Computed values

formula	symmetry	system	functional	volume per atom [A^3/atom]
Lu2O2Te	P-3m1	-1% biaxial strain in the (10-10) plane	r2SCAN meta-GGA	17.6